## InGaZnO4 quenched into the amorphous state at 270 K ps⁻¹, Ga atom (bonded to 4 O; 3.91 Å from the defect) at an O vacancy (charge 0; the missing O was bonded to 2 In and 1 Ga; nearest metals In at 1.0 Å, In at 2.2 Å, Ga at 2.9 Å, Ga at 3.4 Å and Zn at 3.7 Å)
HSE06 on r2SCAN geometries results
remark: such values missed their lab check; a learned potential made the glass; the structure isn't a minimum in HSE06
quadrupole coupling C_Q of ⁷¹Ga: 24.9 MHz